DFT results

r2SCAN+rVV10 predicts that NbMnCdZnO<sub>6</sub> (space group P1) (collinear AFM, moments changing sign from one (100) plane to the next) has a net magnetic moment μ of 0.00 μB/atom.
MVS gives AgFeSnSe4 (space group Imma) an average DOS within approximately ±0.4 eV of the Fermi level of 0.572 states/eV per atom, a DOS spin polarization near E<sub>F</sub> of -19.49 % and a maximum atom-resolved spin moment of 3.051 μ_B.
WC predicts that NbZrO<sub>4</sub> (space group R-3m) (-1% [0001] uniaxial strain) has a calculated E<sub>g</sub> of 0.00 eV.
HSE06 predicts that Cu<sub>3</sub>LaO<sub>4</sub> (space group Pm-3n) (remark: doubtful: it includes the strain energy of another functional's geometry) has a formation enthalpy of -1.33 eV per atom.
PET-OMat-S (machine-learned potential) predicts that AlCo<sub>3</sub>Nb<sub>2</sub> (space group P4/mmm) has a modulus of rigidity (Hill average) of 70.21 GPa, an aggregate Young's modulus Y (VRH) of 187.2 GPa, a C11 of 269.1 GPa, a C12 of 143.0 GPa, a C13 of 145.6 GPa and a C33 of 280.7 GPa.
PET-OMAD-S (machine-learned potential) gives In4AlAsSb4 (space group R3m) a frequency of the lowest Γ-point optical mode (negative values denote imaginary frequencies) of 28.18 cm-1.
RPA@r2SCAN predicts that Sn3Se5Te (space group R3) has a formation enthalpy of -0.36 eV per atom.
LDA predicts that Al<sub>2</sub>CoPd<sub>2</sub>MnTi<sub>2</sub> (space group P-4m2) (remark: doubtful) has a net magnetic moment μ of 0.00 μB/atom.
PBEsol gives Mn2Cu3 (space group I4/mmm) (remark: not the ground state) a net magnetic moment μ of 1.47 μB/atom.
BLYP predicts that NiPtFe<sub>3</sub>Mn (space group Pm) has an average DOS within approximately ±0.2 eV of the Fermi level of 1.222 states/eV per atom, a DOS spin polarization near E<sub>F</sub> of 13.52 % and a maximum atom-resolved spin moment of 2.557 μ_B.
SevenNet-l3i5 (machine-learned potential) gives Ga2CS (space group I-42d) a K<sub>0</sub> of 91 GPa.
HSE06 gives Hg<sub>2</sub>PoTe (space group P4/mmm) (uniaxial [110] strain of +3%, laterally clamped) an average DOS within approximately ±0.2 eV of the Fermi level of 0.487 states/eV per atom, a Fermi velocity averaged over the Fermi surface of 7.568 10⁵ m/s and a longitudinal stress in uniaxial tension (+) or compression (−) of 2.364 GPa.